With PBEsol, we obtain for a (110)-oriented film of ZnRhRuTi (t ≈ 9 Å, outermost Rh atoms replaced with Co) a vacuum work function of 4.7 eV.

With r2SCAN, we obtain for the (10-11) surface of Ba4Zn2In (space group R-3m) (14.6 Å film) an E_surf of 0.4 J/m².